gallium aluminum nitride (GaAlN2) (#26), (010) facet, 5.4 Å thin film by PBE (remark: doubtful: it includes the strain energy of another functional's geometry) → surface energy 1.54 J/m²
RbLiCu2Te2 (P-3m1), neutral Cu vacancy, 24-atom cell by PBE → mean outward shift of the defect site's first shell of neighbours -0.130 Å, largest shift of a host atom 0.315 Å